Relaxed structures from a DFT study of Zn at the coincidence interface of Rh(111) with Ta-terminated WC-type TaN(0001)

They can include metastable forms and reference structures, such as a clean host or a free molecule. Learned potentials proposed many of the starting structures, and made any amorphous part.

A periodic cell (N39Rh95Ta52Zn), relaxed in r2SCAN with the first 42 atoms held:
187
Lattice="10.7495 0 0 -5.3747 9.3093 0 -5.3747 3.1031 24.1894" pbc="T T T"
Rh 2.995 0.157 0.047
Rh 0.379 0.377 0.047
Rh -3.879 7.311 0.047
N 0.799 2.875 20.367
N 3.673 3.554 20.371
N -4.192 4.278 20.402
N -1.276 5.026 20.371
N 1.623 5.718 20.35
N -6.252 6.426 20.367
N -3.349 7.147 20.393
N -0.427 7.853 20.367
N 2.473 8.575 20.371
N -5.403 9.31 20.393
N -2.502 10.007 20.393
N 0.404 10.711 20.402
N -7.465 11.475 20.402
Ta 0.372 4.586 21.834
Ta 3.23 5.201 21.834
Ta 1.268 7.368 21.834
Ta -3.751 8.821 21.839
Ta 5.277 3.033 21.867
Ta -2.529 3.896 21.867
Ta -4.65 5.93 21.858
Ta -1.665 6.715 21.858
Ta -6.618 8.068 21.858
Ta -0.798 9.489 21.858
Ta -8.628 10.225 21.867
Ta -5.806 11.045 21.858
Ta -2.97 11.681 21.858
Rh 0.361 3.271 24.041
Rh 3.103 3.512 24.026
Rh -1.027 5.54 24.026
Rh 1.623 5.718 23.971
Rh -6.376 5.848 24.041
Rh 0.135 8.035 24.041
Rh -7.955 8.103 24.026
Rh -5.049 8.054 24.039
Rh -2.438 8.081 24.039
Rh -3.767 10.329 24.039
Rh -3.614 5.725 24.094
Rh -6.501 10.251 24.094
Rh -1.139 10.488 24.094
Rh 5.681 1.815 2.138
Rh 8.352 1.875 2.138
Rh 4.305 4.123 2.132
Rh -1.097 4.195 2.133
Rh 1.635 4.167 2.121
Rh 6.966 4.158 2.138
Rh 0.274 6.485 2.121
Rh 2.963 6.505 2.122
Rh 1.667 8.837 2.132
Rh 3.003 1.797 2.167
Rh 0.29 1.899 2.175
Rh -2.462 6.487 2.168
Rh 5.599 6.473 2.175
Rh -3.75 8.823 2.245
Rh -1.016 8.784 2.176
Rh 4.332 8.874 2.167
Rh -1.062 1.086 4.337
Rh 4.328 1.052 4.336
Rh 7.012 1.057 4.323
Rh -2.407 3.408 4.325
Rh 0.286 3.415 4.338
Rh 2.959 3.39 4.338
Rh 5.641 3.384 4.324
Rh -3.77 5.711 4.336
Rh -1.06 5.727 4.339
Rh 1.624 5.719 4.322
Rh 4.289 5.712 4.339
Rh 0.297 8.031 4.338
Rh 2.972 8.04 4.338
Rh 1.626 1.074 4.374
Rh -5.104 8.044 4.374
Rh -2.401 8.04 4.375
Rh -1.068 2.61 6.511
Rh 1.605 2.625 6.546
Rh 4.293 2.626 6.509
Rh 6.997 2.616 6.489
Rh 2.958 4.947 6.55
Rh 5.661 4.944 6.512
Rh -2.392 4.953 6.508
Rh -3.744 7.271 6.537
Rh -1.048 7.282 6.545
Rh 1.624 7.263 6.55
Rh 4.309 7.252 6.545
Rh -5.101 9.591 6.537
Rh -2.413 9.607 6.537
Rh 0.276 9.605 6.512
Rh 2.966 9.579 6.508
Rh 0.286 4.949 6.55
Rh 0.249 1.813 8.731
Rh 8.329 1.785 8.656
Rh 2.929 1.86 8.715
Rh 5.609 1.879 8.656
Rh -1.042 4.145 8.712
Rh -3.698 4.187 8.656
Rh 4.319 4.201 8.713
Rh -2.373 6.516 8.715
Rh 5.693 6.484 8.73
Rh 1.59 8.815 8.713
Rh 4.311 8.784 8.715
Rh -1.076 8.861 8.73
Rh 1.623 4.162 8.768
Rh 0.274 6.5 8.769
Rh 2.973 6.5 8.768
Zn -3.753 8.823 8.753
Rh -2.364 3.286 10.82
Rh 5.727 3.485 10.82
Rh 1.508 10.393 10.82
Rh 0.353 3.315 11.03
Rh 3.061 3.52 11.032
Rh -0.999 5.576 11.032
Rh -3.612 5.692 10.964
Rh 4.34 5.823 11.029
Rh -5.074 8.033 11.017
Rh 0.176 8.025 11.03
Rh -2.406 8.073 11.017
Rh 2.81 8.065 11.032
Rh -6.533 10.27 10.964
Rh -3.773 10.364 11.019
Rh -1.107 10.509 10.965
Rh 1.623 5.721 11.116
Ta -0.436 1.732 13.207
Ta 2.398 2.369 13.207
Ta 5.284 3.033 13.196
Ta -2.532 3.892 13.196
Ta 0.367 4.588 13.246
Ta 3.232 5.195 13.246
Ta -4.643 5.927 13.207
Ta -1.666 6.723 13.206
Ta 1.273 7.373 13.246
Ta -6.612 8.063 13.206
Ta -3.752 8.822 13.201
Ta -0.802 9.496 13.207
Ta 2.118 10.23 13.195
N -2.087 2.163 14.666
N 0.799 2.875 14.7
N 3.675 3.552 14.698
N -4.191 4.282 14.667
N -1.277 5.025 14.697
N 1.624 5.719 14.723
N 4.499 6.426 14.7
N -3.348 7.15 14.665
N -0.427 7.855 14.7
N 2.474 8.577 14.698
N -5.4 9.308 14.665
N -2.505 10.006 14.665
N 0.4 10.71 14.667
Ta 2.452 2.37 16.095
Ta 5.344 3.083 16.089
Ta -2.518 3.814 16.089
Ta 0.379 4.529 16.108
Ta 3.276 5.235 16.108
Ta -4.586 5.954 16.093
Ta -1.69 6.675 16.095
Ta 1.216 7.391 16.108
Ta -6.641 8.11 16.095
Ta -3.751 8.821 16.086
Ta -0.85 9.532 16.092
Ta 2.045 10.258 16.089
Ta -5.817 10.979 16.092
N 0.797 2.853 17.534
N 3.694 3.558 17.534
N -4.17 4.282 17.533
N -1.283 5.005 17.534
N 1.623 5.718 17.536
N -6.231 6.435 17.534
N -3.344 7.15 17.531
N -0.445 7.867 17.534
N 2.459 8.592 17.534
N -5.402 9.305 17.531
N -2.507 10.01 17.531
N 0.39 10.728 17.533
N -7.473 11.454 17.533
Ta 5.344 3.083 18.977
Ta -2.519 3.814 18.977
Ta 0.379 4.529 18.964
Ta 3.275 5.235 18.964
Ta -4.587 5.954 18.972
Ta -1.691 6.674 18.97
Ta 1.216 7.391 18.964
Ta -6.641 8.11 18.97
Ta -3.751 8.821 18.971
Ta -0.85 9.532 18.972
Ta -8.704 10.258 18.977
Ta -5.817 10.979 18.972
Ta -2.922 11.679 18.97

A periodic cell (N39Rh95Ta52Zn), relaxed in r2SCAN with the first 42 atoms held:
187
Lattice="10.7495 0 0 -5.3747 9.3093 0 -5.3747 3.1031 24.1894" pbc="T T T"
Rh 2.995 0.157 0.047
Rh 0.379 0.377 0.047
Rh -3.879 7.311 0.047
N 0.799 2.875 20.367
N 3.673 3.554 20.371
N -4.192 4.278 20.402
N -1.276 5.026 20.371
N 1.623 5.718 20.35
N -6.252 6.426 20.367
N -3.349 7.147 20.393
N -0.427 7.853 20.367
N 2.473 8.575 20.371
N -5.403 9.31 20.393
N -2.502 10.007 20.393
N 0.404 10.711 20.402
N -7.465 11.475 20.402
Ta 0.372 4.586 21.834
Ta 3.23 5.201 21.834
Ta 1.268 7.368 21.834
Ta -3.751 8.821 21.839
Ta 5.277 3.033 21.867
Ta -2.529 3.896 21.867
Ta -4.65 5.93 21.858
Ta -1.665 6.715 21.858
Ta -6.618 8.068 21.858
Ta -0.798 9.489 21.858
Ta -8.628 10.225 21.867
Ta -5.806 11.045 21.858
Ta -2.97 11.681 21.858
Rh 0.361 3.271 24.041
Rh 3.103 3.512 24.026
Rh -1.027 5.54 24.026
Rh 1.623 5.718 23.971
Rh -6.376 5.848 24.041
Rh 0.135 8.035 24.041
Rh -7.955 8.103 24.026
Rh -5.049 8.054 24.039
Rh -2.438 8.081 24.039
Rh -3.767 10.329 24.039
Rh -3.614 5.725 24.094
Rh -6.501 10.251 24.094
Rh -1.139 10.488 24.094
Rh 5.679 1.812 2.132
Rh 8.342 1.873 2.132
Rh 4.302 4.118 2.132
Rh 6.96 4.149 2.132
Rh -1.105 4.19 2.131
Rh 1.631 4.161 2.119
Rh 0.269 6.481 2.123
Rh 2.959 6.501 2.12
Rh 1.66 8.837 2.13
Rh 2.999 1.792 2.167
Rh 0.281 1.895 2.182
Rh -2.468 6.48 2.167
Rh 5.597 6.467 2.175
Rh -3.75 8.814 2.247
Rh -1.021 8.781 2.175
Rh 4.324 8.867 2.175
Rh 4.314 1.042 4.344
Rh -1.067 1.076 4.346
Rh 7.002 1.05 4.325
Rh -2.416 3.403 4.326
Rh 0.276 3.408 4.332
Rh 2.951 3.386 4.338
Rh 5.634 3.377 4.323
Rh -3.776 5.71 4.347
Rh -1.065 5.722 4.336
Rh 1.615 5.712 4.321
Rh 4.279 5.703 4.335
Rh 0.291 8.023 4.334
Rh 2.965 8.036 4.33
Rh 1.617 1.069 4.373
Rh -5.115 8.036 4.374
Rh -2.411 8.033 4.368
Rh -1.076 2.604 6.51
Rh 1.588 2.622 6.539
Rh 4.28 2.621 6.511
Rh 6.988 2.607 6.487
Rh -2.389 4.945 6.517
Rh 5.647 4.936 6.512
Rh 4.29 7.243 6.537
Rh -3.75 7.262 6.534
Rh -1.049 7.269 6.543
Rh 1.607 7.253 6.544
Rh -5.118 9.581 6.541
Rh -2.425 9.596 6.533
Rh 0.265 9.587 6.516
Rh 2.95 9.561 6.51
Rh 0.276 4.946 6.551
Rh 2.939 4.942 6.55
Rh 0.238 1.789 8.732
Rh 2.917 1.845 8.713
Rh 8.31 1.772 8.663
Rh 5.603 1.869 8.658
Rh -1.06 4.116 8.714
Rh 4.305 4.195 8.708
Rh 7.041 4.172 8.658
Rh -2.396 6.507 8.711
Rh 5.69 6.484 8.732
Rh -3.765 8.81 8.718
Rh 1.57 8.807 8.712
Rh 4.29 8.768 8.713
Rh -1.111 8.869 8.735
Rh 1.617 4.138 8.764
Zn 0.267 6.473 8.818
Rh 2.961 6.484 8.762
Rh -2.393 3.262 10.828
Rh 5.707 3.469 10.81
Rh 1.475 10.372 10.839
Rh 0.331 3.306 11.022
Rh 3.045 3.515 11.028
Rh -3.62 5.669 10.967
Rh 4.333 5.807 11.02
Rh -5.074 8.008 11.007
Rh 0.139 8.022 11.043
Rh 2.778 8.047 11.033
Rh -2.42 8.072 11.008
Rh -6.554 10.248 10.967
Rh -3.807 10.347 11.01
Rh -1.131 10.505 10.964
Rh -1.028 5.534 11.071
Rh 1.62 5.705 11.126
Ta -0.432 1.732 13.202
Ta 2.412 2.365 13.206
Ta 5.292 3.038 13.194
Ta -2.521 3.901 13.198
Ta 0.369 4.585 13.249
Ta 3.232 5.195 13.244
Ta -4.644 5.933 13.204
Ta -1.662 6.729 13.213
Ta 1.273 7.37 13.246
Ta -6.616 8.074 13.204
Ta -3.75 8.822 13.202
Ta -0.788 9.496 13.204
Ta 2.125 10.236 13.201
N -2.082 2.167 14.668
N 0.804 2.873 14.699
N 3.678 3.554 14.695
N -4.186 4.286 14.665
N -1.272 5.028 14.7
N 1.625 5.719 14.724
N 4.5 6.429 14.697
N -3.347 7.151 14.667
N -0.424 7.857 14.702
N 2.475 8.581 14.697
N -5.399 9.31 14.663
N -2.499 10.007 14.664
N 0.405 10.713 14.666
Ta 2.456 2.371 16.094
Ta 5.347 3.086 16.089
Ta -2.515 3.816 16.09
Ta 0.382 4.529 16.108
Ta 3.278 5.236 16.107
Ta -4.584 5.956 16.092
Ta -1.688 6.676 16.097
Ta 1.218 7.393 16.108
Ta -6.639 8.111 16.093
Ta -3.749 8.822 16.085
Ta -0.847 9.534 16.093
Ta 2.048 10.26 16.09
Ta -5.814 10.98 16.091
N 0.799 2.853 17.533
N 3.696 3.559 17.533
N -4.169 4.283 17.533
N -1.281 5.006 17.535
N 1.625 5.719 17.536
N -6.23 6.436 17.533
N -3.343 7.151 17.531
N -0.443 7.868 17.534
N 2.461 8.593 17.534
N -5.4 9.305 17.53
N -2.506 10.01 17.531
N 0.391 10.729 17.533
N -7.47 11.456 17.533
Ta 5.345 3.084 18.977
Ta -2.518 3.814 18.977
Ta 0.38 4.529 18.964
Ta 3.276 5.235 18.964
Ta -4.586 5.954 18.972
Ta -1.69 6.675 18.971
Ta 1.217 7.391 18.964
Ta -6.64 8.111 18.97
Ta -3.751 8.822 18.97
Ta -0.849 9.532 18.972
Ta -8.703 10.258 18.977
Ta -5.816 10.979 18.972
Ta -2.922 11.68 18.97

A periodic cell (N39Rh95Ta52Zn), relaxed in r2SCAN with the first 42 atoms held:
187
Lattice="10.7495 0 0 -5.3747 9.3093 0 -5.3747 3.1031 24.1894" pbc="T T T"
Rh 2.995 0.157 0.047
Rh 0.379 0.377 0.047
Rh -3.879 7.311 0.047
N 0.799 2.875 20.367
N 3.673 3.554 20.371
N -4.192 4.278 20.402
N -1.276 5.026 20.371
N 1.623 5.718 20.35
N -6.252 6.426 20.367
N -3.349 7.147 20.393
N -0.427 7.853 20.367
N 2.473 8.575 20.371
N -5.403 9.31 20.393
N -2.502 10.007 20.393
N 0.404 10.711 20.402
N -7.465 11.475 20.402
Ta 0.372 4.586 21.834
Ta 3.23 5.201 21.834
Ta 1.268 7.368 21.834
Ta -3.751 8.821 21.839
Ta 5.277 3.033 21.867
Ta -2.529 3.896 21.867
Ta -4.65 5.93 21.858
Ta -1.665 6.715 21.858
Ta -6.618 8.068 21.858
Ta -0.798 9.489 21.858
Ta -8.628 10.225 21.867
Ta -5.806 11.045 21.858
Ta -2.97 11.681 21.858
Rh 0.361 3.271 24.041
Rh 3.103 3.512 24.026
Rh -1.027 5.54 24.026
Rh 1.623 5.718 23.971
Rh -6.376 5.848 24.041
Rh 0.135 8.035 24.041
Rh -7.955 8.103 24.026
Rh -5.049 8.054 24.039
Rh -2.438 8.081 24.039
Rh -3.767 10.329 24.039
Rh -3.614 5.725 24.094
Rh -6.501 10.251 24.094
Rh -1.139 10.488 24.094
Rh 5.676 1.814 2.131
Rh 8.34 1.875 2.132
Rh 4.297 4.121 2.131
Rh -1.107 4.19 2.134
Rh 1.625 4.163 2.122
Rh 6.957 4.152 2.131
Rh 0.266 6.481 2.12
Rh 2.955 6.503 2.123
Rh 1.658 8.836 2.133
Rh 2.994 1.793 2.17
Rh 0.279 1.894 2.177
Rh -2.47 6.482 2.169
Rh 5.592 6.472 2.176
Rh -3.76 8.82 2.243
Rh -1.026 8.783 2.177
Rh 4.323 8.873 2.168
Rh 4.309 1.047 4.345
Rh -1.075 1.073 4.347
Rh 6.997 1.052 4.32
Rh -2.425 3.401 4.325
Rh 0.265 3.41 4.339
Rh 2.944 3.388 4.335
Rh 5.626 3.38 4.319
Rh -3.785 5.713 4.343
Rh -1.075 5.724 4.339
Rh 1.609 5.717 4.322
Rh 4.273 5.707 4.336
Rh 0.287 8.029 4.334
Rh 2.956 8.037 4.338
Rh 1.61 1.069 4.373
Rh -5.122 8.038 4.374
Rh -2.414 8.035 4.37
Rh -1.09 2.603 6.516
Rh 1.577 2.629 6.529
Rh 4.272 2.629 6.51
Rh 6.98 2.611 6.479
Rh -2.405 4.94 6.507
Rh 0.264 4.94 6.546
Rh 2.933 4.946 6.549
Rh 5.638 4.939 6.512
Rh 4.284 7.244 6.544
Rh -3.76 7.263 6.535
Rh -1.06 7.265 6.526
Rh -5.125 9.584 6.538
Rh -2.427 9.605 6.532
Rh 0.261 9.6 6.515
Rh 2.938 9.569 6.521
Rh 1.601 7.258 6.553
Rh 5.602 1.896 8.648
Rh 0.226 1.788 8.732
Rh 8.284 1.774 8.676
Rh 2.902 1.865 8.688
Rh -1.072 4.117 8.72
Rh 4.29 4.205 8.707
Rh 7.03 4.175 8.652
Rh -2.394 6.508 8.708
Rh 5.684 6.493 8.733
Rh -3.767 8.823 8.717
Rh -1.109 8.833 8.707
Rh 1.551 8.816 8.736
Rh 4.289 8.781 8.719
Rh 1.596 4.152 8.767
Rh 0.249 6.476 8.758
Rh 2.939 6.502 8.771
Rh -2.436 3.259 10.834
Rh 5.682 3.536 10.827
Zn -1.196 10.511 10.774
Rh 1.341 10.368 10.911
Rh 0.308 3.303 11.018
Rh 3.023 3.516 11.025
Rh -1.035 5.55 11.028
Rh -3.632 5.691 10.956
Rh 4.312 5.834 11.016
Rh -5.078 8.029 11.014
Rh 0.127 7.971 11.04
Rh -2.432 8.085 10.988
Rh 2.763 8.073 11.044
Rh -6.576 10.257 10.972
Rh -3.806 10.36 11.024
Rh 1.591 5.723 11.124
Ta -0.428 1.721 13.208
Ta 2.421 2.369 13.208
Ta 5.315 3.011 13.191
Ta -2.502 3.9 13.2
Ta 0.373 4.584 13.244
Ta 3.244 5.198 13.241
Ta -4.641 5.93 13.203
Ta -1.656 6.728 13.205
Ta -6.603 8.072 13.208
Ta -3.726 8.818 13.209
Ta -0.774 9.474 13.21
Ta 2.135 10.234 13.218
Ta 1.284 7.375 13.251
N -2.071 2.166 14.672
N 0.813 2.872 14.696
N 3.69 3.549 14.689
N -4.179 4.279 14.66
N -1.264 5.028 14.701
N 1.632 5.719 14.722
N 4.51 6.425 14.699
N -3.34 7.149 14.666
N -0.415 7.869 14.692
N 2.483 8.58 14.703
N -5.392 9.308 14.666
N -2.497 10 14.672
N 0.425 10.706 14.672
Ta 2.463 2.369 16.094
Ta 5.354 3.083 16.088
Ta -2.508 3.816 16.091
Ta 0.388 4.53 16.107
Ta 3.285 5.234 16.105
Ta -4.578 5.952 16.091
Ta -1.682 6.677 16.095
Ta 1.225 7.393 16.11
Ta -6.633 8.109 16.096
Ta -3.743 8.82 16.088
Ta -0.842 9.535 16.09
Ta 2.056 10.258 16.097
Ta -5.806 10.979 16.094
N 0.804 2.853 17.533
N 3.701 3.558 17.532
N -4.165 4.282 17.532
N -1.276 5.006 17.534
N 1.63 5.718 17.535
N -6.225 6.434 17.532
N -3.338 7.149 17.53
N -0.439 7.869 17.533
N 2.465 8.591 17.536
N -5.396 9.304 17.532
N -2.5 10.01 17.531
N 0.394 10.728 17.534
N -7.465 11.456 17.535
Ta 5.347 3.083 18.977
Ta -2.516 3.814 18.978
Ta 0.382 4.529 18.964
Ta 3.279 5.235 18.963
Ta -4.584 5.953 18.972
Ta -1.688 6.675 18.97
Ta 1.218 7.391 18.965
Ta -6.638 8.11 18.971
Ta -3.748 8.821 18.971
Ta -0.847 9.532 18.973
Ta -8.701 10.258 18.979
Ta -5.814 10.979 18.973
Ta -2.919 11.68 18.97

A slab (N39Rh96Ta52Zn, net moment 4.2 μB), relaxed in r2SCAN with the first 42 atoms held:
188
Lattice="10.7495 0 0 -5.3747 9.3093 0 0 0 34.85" pbc="T T F"
N 0.803 2.876 13.643
N 3.677 3.555 13.647
N -1.272 5.027 13.647
N 1.627 5.719 13.626
N 4.501 6.427 13.643
N -0.423 7.855 13.643
N 2.477 8.576 13.647
N 10.725 0.002 13.669
N 2.876 0.699 13.669
N 5.783 1.403 13.678
N 8.663 2.167 13.678
N 6.561 4.279 13.678
N -3.345 7.148 13.669
Ta 4.581 0.181 15.133
Ta 7.5 0.917 15.143
Ta -0.427 1.738 15.133
Ta 2.408 2.373 15.134
Ta 5.281 3.034 15.143
Ta 8.224 3.897 15.143
Ta 0.376 4.587 15.11
Ta 3.234 5.202 15.11
Ta 6.103 5.931 15.133
Ta -1.661 6.716 15.134
Ta 1.272 7.369 15.11
Ta 4.135 8.069 15.134
Ta -3.747 8.822 15.115
Rh 1.627 5.719 17.247
Rh 1.612 1.021 17.314
Rh 0.365 3.272 17.317
Rh 3.107 3.513 17.302
Rh -1.023 5.542 17.302
Rh 4.377 5.85 17.317
Rh 0.139 8.036 17.317
Rh -2.434 8.082 17.314
Rh 2.798 8.104 17.302
Rh 5.704 8.055 17.314
Rh 9.627 0.943 17.37
Rh 4.24 1.18 17.37
Rh 7.139 5.726 17.37
Rh 6.875 1.106 17.512
Rh 8.373 3.261 17.512
Rh 5.757 3.482 17.512
Zn 4.94 4.763 4.514
Ta 4.523 0.231 6.504
Ta 7.42 0.948 6.506
Ta -0.44 1.661 6.503
Ta 2.443 2.365 6.495
Ta 5.363 3.045 6.507
Ta 8.257 3.805 6.497
Ta 0.386 4.521 6.502
Ta 3.232 5.254 6.502
Ta 6.21 5.995 6.507
Ta -1.683 6.675 6.502
Ta 1.215 7.388 6.5
Ta 4.104 8.122 6.495
Ta -3.751 8.825 6.506
N 2.865 0.702 7.967
N 5.764 1.41 7.974
N 8.659 2.14 7.969
N 0.799 2.852 7.966
N 3.688 3.562 7.955
N 6.598 4.285 7.958
N -1.265 5.002 7.965
N 1.615 5.724 7.967
N 4.519 6.445 7.955
N -3.326 7.16 7.973
N -0.441 7.868 7.967
N 2.454 8.589 7.965
N 5.347 9.303 7.968
Ta 4.522 0.228 9.372
Ta 7.417 0.947 9.374
Ta -0.44 1.663 9.372
Ta 2.456 2.377 9.366
Ta 5.348 3.095 9.369
Ta 8.24 3.811 9.37
Ta 0.386 4.526 9.366
Ta 3.285 5.24 9.361
Ta 6.171 5.955 9.368
Ta -1.681 6.674 9.37
Ta 1.215 7.392 9.365
Ta 4.109 8.106 9.366
Ta -3.748 8.823 9.373
N 2.869 0.705 10.81
N 5.765 1.422 10.813
N 8.656 2.143 10.813
N 0.801 2.855 10.805
N 3.696 3.566 10.802
N 6.585 4.285 10.81
N -1.272 5.004 10.805
N 1.628 5.719 10.796
N 4.521 6.435 10.802
N -3.338 7.15 10.811
N -0.44 7.867 10.804
N 2.459 8.588 10.805
N 5.349 9.303 10.811
Ta 2.456 2.373 12.246
Ta 0.384 4.53 12.236
Ta 3.279 5.237 12.234
Ta 6.167 5.955 12.249
Ta -1.685 6.675 12.247
Ta 1.219 7.39 12.236
Ta 4.111 8.11 12.246
Ta 4.528 0.224 12.251
Ta 7.423 0.948 12.256
Ta -0.439 1.67 12.251
Ta 5.347 3.086 12.255
Ta 8.236 3.815 12.255
Ta -3.748 8.822 12.251
Rh 0.278 0.278 19.592
Rh 2.967 0.303 19.591
Rh 5.605 0.267 19.64
Rh 8.292 0.279 19.634
Rh -1.009 2.581 19.64
Rh 1.67 2.637 19.6
Rh 4.336 2.672 19.634
Rh -2.362 4.901 19.634
Rh 0.317 4.921 19.602
Rh 2.979 4.983 19.601
Rh 5.669 5.005 19.64
Rh -1.06 7.226 19.601
Rh -3.73 7.271 19.591
Rh 1.594 7.258 19.601
Rh 4.279 7.298 19.6
Rh 7.005 2.618 19.703
Rh 0.306 1.828 21.802
Rh 2.981 1.845 21.803
Rh 5.65 1.844 21.83
Rh 8.353 1.831 21.829
Rh -1.038 4.149 21.812
Rh 1.647 4.166 21.799
Rh 4.327 4.194 21.812
Rh 7.014 4.178 21.83
Rh -2.4 6.489 21.803
Rh 0.277 6.485 21.799
Rh 2.969 6.511 21.799
Rh 5.665 6.519 21.802
Rh -3.744 8.824 21.792
Rh -1.078 8.815 21.802
Rh 1.604 8.819 21.812
Rh 4.312 8.827 21.802
Rh 1.637 1.065 24.012
Rh 4.315 1.059 24.011
Rh 7.006 1.062 24.013
Rh 9.704 1.065 24.01
Rh 0.298 3.393 24.007
Rh 2.979 3.395 24.005
Rh 5.662 3.398 24.013
Rh 8.357 3.394 24.013
Rh -1.054 5.719 24.005
Rh 1.633 5.721 23.997
Rh 4.317 5.728 24.007
Rh 7.005 5.729 24.011
Rh -2.401 8.046 24.012
Rh 0.285 8.042 24.007
Rh 2.974 8.049 24.005
Rh 5.663 8.052 24.012
Rh 0.289 0.291 26.194
Rh 2.974 0.289 26.194
Rh 5.661 0.289 26.188
Rh 8.351 0.291 26.187
Rh -1.054 2.618 26.187
Rh 1.634 2.617 26.19
Rh 4.318 2.616 26.187
Rh 7.006 2.618 26.187
Rh -2.401 4.947 26.187
Rh 0.288 4.944 26.187
Rh 2.975 4.946 26.187
Rh 5.661 4.947 26.188
Rh -3.745 7.274 26.194
Rh -1.059 7.271 26.19
Rh 1.63 7.272 26.187
Rh 4.318 7.276 26.19
Rh 0.293 1.844 28.344
Rh 2.982 1.841 28.345
Rh 5.667 1.841 28.342
Rh 8.355 1.843 28.342
Rh -1.052 4.169 28.341
Rh 1.638 4.17 28.34
Rh 4.324 4.17 28.341
Rh 7.009 4.17 28.342
Rh -2.398 6.495 28.345
Rh 0.291 6.495 28.34
Rh 2.978 6.498 28.341
Rh 5.664 6.497 28.345
Rh -3.74 8.825 28.349
Rh -1.051 8.822 28.345
Rh 1.635 8.824 28.341
Rh 4.322 8.826 28.346
